When Au-site Cd (10-fold site) in PdAu6 [P4/mmm, tetragonal] (1/24 substitution) is calculated with r2SCAN, the density of electronic states g(E) within roughly 0.4 eV on either side of the Fermi level is 0.275 states/eV per atom.